Simulation summary

DFT-r2SCAN predicts that orthorhombic Bi2InNbO7 [Imma, no. 74] has a net magnetic moment of 0.00 μB per atom.
DFT-r2SCAN predicts that Ra4ZrRu3O12 [R-3m] has a formation energy of -2.38 eV per atom.
r2SCAN+rVV10 gives cubic perovskite KBiO3 [Pm-3m] a density of 6.76 g/cm³, an energy above competing phases of 55 meV/atom, a cohesive energy of 3.69 eV/atom and a states at Fermi level of 0.37 per eV per atom.
DFT-r2SCAN predicts that orthorhombic Ti3P [Cmcm, no. 63] has a net magnetic moment of 0.00 μB per atom.
DFT-r2SCAN gives cubic MnCo10B3 (111) [Fm-3m, no. 225] a surface energy of 2.35 J/m².
r2SCANh gives trigonal AlSiCN [P3m1, no. 156] a calculated least direct gap of 5.49 eV, a density of 3.26 g/cm³ and an energy above competing phases of 38 meV/atom.
r2SCAN+rVV10 predicts that monoclinic CdIn4Sb4S [Cm, no. 8] has a density of 5.54 g/cm³, an energy above competing phases of 38 meV/atom and a cohesive energy of 2.88 eV/atom.
DFT-r2SCAN predicts that a neutral O vacancy defect (Vac_O) in triclinic CuMg2IrO6 [P1, no. 1] has a change of the net moment by a vacancy of 0.66 μB.
DFT-r2SCAN gives BaCrN2 [Cmce] a shear modulus of 26 GPa and a Young's modulus of 71 GPa.
DFT-r2SCAN gives ZnWO4 [P2/c] a density of 7.90 g/cm³, an energy above competing phases of -55 meV/atom and a cohesive energy of 5.59 eV/atom. In the lab, ZnWO4 (P2/c) shows a density of 7.8 g/cm³ (experimental density).
DFT-r2SCAN gives hexagonal Nb5Ge3C [P63/mcm, no. 193] an elongation of the equilibrium shape of 1, a flatness of the equilibrium shape of 1.06, a share of the equilibrium shape on its main form of face of 46.5 %, a mean surface energy of the equilibrium shape of 2.08 J/m², a formation energy of a 5 nm particle of -0.358 eV per atom and a sphericity of the equilibrium shape of 0.96.
DFT-r2SCAN gives LaHg5 [P-62m] a volume of 25.4 Å³ per atom.
DFT-r2SCAN predicts that monoclinic NiZr2S4 (100) [C2/m, no. 12] has a work function of 4.71 eV.
r2SCAN+rVV10 gives cubic InAl3Sb4 [P-43m, no. 215] a shear modulus of 29 GPa and a Young's modulus of 74 GPa.
r2SCAN+rVV10, against HSE06's band edges gives P on Te's site in Zn5Te4Se [P3m1] a defect's donor level, below the conduction-band bottom of 1.38 eV, a defect's acceptor level, above the valence-band top of 0.20 eV and a defect's deepest level, from the nearer band edge of 0.20 eV.
an independent-particle absorption spectrum (r2SCAN, shifted to HSE06's gap) gives orthorhombic AgInS2 (gap: HSE06, wavelength: 589, thickness: 500) a calculated height of the onset of absorption above the band gap of 0.07 eV, a refractive index at 589 nm of 2.65 and a birefringence at 589 nm of 0.076. Measurements on AgInS2 (chalcopyrite, I-42d) find a refractive index of 2.5.